Simulation summary

formula & space group & method & result \\
\hline
Al$_{4}$Au$_{5}$Cu & No. 71 & DFT (r2SCAN) & average Bader volume of Cu 15.3 Å^3; average Bader volume of Au 24.5 Å^3; average Bader volume of Al 7.3 Å^3 \\
Pd2IrTe4 & C2/m & DFT (r2SCAN) & reflectivity (450 nm) 52 %; reflectivity (550 nm) 54 %; reflectivity (633 nm) 57 %; reflectivity (650 nm) 58 % \\